Simulation summary

* Sc2Ge2O7 (space group Fd-3m), (111) surface: r2SCAN+rVV10 (remark: may be polar) E_surf 1.94 J/m^2